reaction Mo(NH)* → Mo* + NH* on Mo/N-terminated β-Mo2N(001) / RPBE//rev-vdW-DF2 (remark: this method puts whole depositions too far uphill; the program warned about an electronic state) / energy of reaction with all species adsorbed separately: 0.26 eV
gas-phase reaction SiFI3 → SiFI + I2 / r²SCAN-D4//PBE0-D3(BJ) (remark: not checked against measurements) / reaction enthalpy at 298 K: 296.2 kJ mol⁻¹
gas-phase reaction CF2Cl2 → CF2Cl + Cl / a collision-limit estimate on ωB97M-V//PBE0-D3(BJ) (remark: not checked against measurements) / common logarithm of an upper bound on the high-pressure-limit rate constant in s⁻¹ at 200 °C: -20.2 / common logarithm of an upper bound on the high-pressure-limit rate constant in s⁻¹ at 300 °C: -13.6 / common logarithm of an upper bound on the high-pressure-limit rate constant in s⁻¹ at 400 °C: -9.0
two-atom system of uncharged Cu and Ga in free space, lowest electronic state found, relative to the separate atoms / scalar-relativistic Hartree-Fock (remark: not checked against measurements) / interatomic potential energy U(r) at r = 1.2 Å: 37.31 eV / interatomic potential energy U(r) at r = 1.3 Å: 23.47 eV / interatomic potential energy U(r) at r = 1.4 Å: 14.97 eV / interatomic potential energy U(r) at r = 1.5 Å: 9.629 eV / interatomic potential energy U(r) at r = 1.6 Å: 6.202 eV / interatomic potential energy U(r) at r = 1.8 Å: 2.521 eV
gas-phase dissociative ionization e⁻ + AsH2(iPr) → AsH2⁺ + iPr + 2 e⁻ / B2GP-PLYP-D3(BJ)//ωB97X-D3(BJ) (remark: not checked against measurements) / thermochemical threshold at 0 K: 11.76 eV
neutral complex [Ni(CH₂N₅)₂(H₂O)₄] in water, octahedral, triplet, ligand bound by 2 ring N; ligand, in any protonation state: 5-aminotetrazolate / B3LYP-D4/C-PCM with no outer waters / shortest bond length from Ni to the ligand's ring N: 2.036 Å / longest bond length from Ni to the ligand's ring N: 2.054 Å / min. Ni–water bond length: 2.123 angstrom / longest Ni–O(H2O) bond: 2.131 angstrom
dissociative ionization of gaseous SbCl₂ into SbCl + Cl⁺ + 2 e⁻ by electron impact / CCSD(T)//ωB97X-D3(BJ) (remark: not checked against measurements) / thermochemical threshold at 0 K: 16.04 eV
monoclinic HfO2 (P21/c), Ca on Hf's site, charge -2, no free-carrier scattering, 1e20 defects/cm³ / PBEsol (partly with r²SCAN force constants) + T-matrix and Boltzmann transport (remark: the same calculation in r2SCAN missed its lab check on dopants that give free carriers; the host's anharmonic force constants fit less well than usual) / mean inverse phonon lifetime at 1.5 THz from the defect mass difference alone: 0.65 ns⁻¹ / mean inverse phonon lifetime at 2 THz from the defect mass difference alone: 2.0 ns⁻¹ / mean inverse phonon lifetime at 3 THz from the defect mass difference alone: 11 ns⁻¹ / mean inverse phonon lifetime at 4 THz from the defect mass difference alone: 36 ns⁻¹ / mean inverse phonon lifetime at 6 THz from the defect mass difference alone: 50 ns⁻¹ / mean inverse phonon lifetime at 8 THz from the defect mass difference alone: 25 ns⁻¹
copper at the coincidence-lattice interface between the (110) face of Mo and the (0001) face of Ru, one solute atom per 1.05 nm², matched at 15:16 surface cells, rotated by 24.7°, Ru strained by 3% and 0.9% / RPBE (remark: the same calculation in r2SCAN missed its lab check; an idealized interface, with no sites tried inside the Ru) / solute-induced change in the work of separation per solute atom in the Rice-Wang model, solute on the Ru side after fracture (negative = embrittling): -0.11 eV
aqueous-phase Si–H bond breaking induced by the OH⁻ ion in the Si native-oxide model cluster Si(OSiH₃)₃–H, 3 further explicit waters, etchant at 1 mol/L, associative path / ωB97M-V/C-PCM//B3LYP-D4 (remark: this method missed its lab check) / G(reactant complex) − G(separated reactants) at 25 °C: 44.3 kJ mol⁻¹ / G(TS1) − G(separated reactants) for Si–O bond formation with H transfer at 25 °C: 40.5 kJ mol⁻¹ / free energy of intermediate 1 (adduct) at 25 °C with respect to the separated reactants: -2.5 kJ mol⁻¹ / G_rel(TS2) at 25 °C (Si–H bond rupture, isolated reactants = 0): 52.8 kJ mol⁻¹ / relative free energy of the bond-cleaved second intermediate bearing a new group on its center (25 °C, sum of isolated reactants set to zero): 20.6 kJ mol⁻¹ / G_rel of the 3rd TS (2 H transfers, T = 25 °C, separated reactants as reference): 26.1 kJ mol⁻¹
vacancy-compensated La-doped Pca2₁ Hf₀.₅Zr₀.₅O₂, La on 6.25% of cation sites and vacancies on 1.56% of O sites, (001) film at +3% biaxial strain, one quasi-random Hf15Zr15La2O63 cell / HSE06 on r²SCAN+rVV10 geometries (remark: not checked against measurements) / calculated band gap (counting any defect levels): 4.9 eV
the reaction SiBr2* → SiBr* + Br* on Si-terminated C54-TiSi2(111) precovered with 17.6 Si per nm², 1.36 nm² cell / r²SCAN+rVV10//rev-vdW-DF2 (remark: the same calculation in rev-vdW-DF2 missed its lab check on clean surfaces' barriers; the surface itself rearranges; the layer rearranges into a lower form than its reference; the layer has a lower arrangement that the search missed; the barrier may be far too high, as the path may not begin at the reactant's lowest pose; the search may have missed a lower arrangement of the layer) / transition-state energy relative to the adsorbed reactant: 0.44 eV / transition-state energy relative to the separately adsorbed products: 0.79 eV
Si3Ge (P-4m2) with Al on 6.25% of the Ge sites (7.5×10²⁰ cm⁻³), ordered alloy, periodic array of neutral dopants, at the undoped r2SCAN lattice, no spin-orbit coupling / TASK on r²SCAN geometries (remark: not checked against measurements) / rigid-band EV − EF of the undoped host at the same hole density: 0.318 eV / Fermi-level DOS of the undoped crystal in the rigid-band approximation (RBA) at the same hole density p: 4e+21 per eV per cm³
Ir(111), with a quarter layer of O in fcc hollows (2×2), Ta atom (in C10H28N5Ta; bonded to 5 N, and to O of the surface) of reacted Ta(NMe2)5 (split into C10H28N5Ta (on Ir and O) and 2 × H (on Ir)), coverage 0.98 per nm² / r²SCAN ΔSCF on r²SCAN+rVV10 geometries (remark: its lab check passed, but had no case like this; its calibration, in a metal, may not carry over; other products may be lower; less sure for a transition metal in a compound) / Ta 4f7/2 XPS peak position on a Fermi-referenced binding-energy scale calibrated with one measured line: 24.37 eV
intermediate in the gas-phase ligand-exchange reaction NbBr₅ + BH₃ → NbHBr₄ + BH₂Br, singlet, with both the old and the new bonds / ωB97X-D3(BJ) / separation of the boron and bromine atoms between which the reaction forms a bond: 2.09 angstrom / B-Br Mayer bond order (bond formed by the reaction): 0.73
amorphous multicomponent oxide with In, Ga and Zn cations in a mole ratio of 2:1:2, O atom (bonded to 1 In, 1 Ga and 2 Zn; 2.69 Å from the defect) at interstitial H (charge +1; as a hydroxyl; nearest metals Zn at 2.4 Å, In at 2.5 Å, Ga at 2.5 Å, Ga at 2.5 Å and Zn at 2.6 Å) / r2SCAN meta-GGA (remark: not checked against measurements; a learned potential made the glass; without the cell's charged background, about 0.2 eV higher per unit of positive charge; with the core hole its sign may differ) / initial-state O 1s core-level binding energy shift relative to the O average in the defect-free film: 0.29 eV / initial-state O 1s core-level binding energy shift relative to the same atom in the defect-free structure: 0.05 eV